First-principles data

- substitutional Bi on the W site in amorphous WSi2, averaged over sites: r2SCAN (remark: a learned potential made the glass) Bader charge of Bi 0.17 e, volume assigned to bismuth by Bader partitioning of the charge density 21.0 Å^3, magnetic moment of Bi 0 μ_B, distance from Bi to its nearest neighbor 2.68 Å